Simulation summary

## Hf3ZrCN2 in R3m, (11-20) surface, 4.8 Å film
DFT-PBEsol results
work function: 3.41 eV

## Ag$_{2}$Pt$_{3}$ (10$\bar{1}$1) in R$\bar{3}$m, film 9.6 angstroms in thickness
DFT-r2SCAN results
work function: 4.99 eV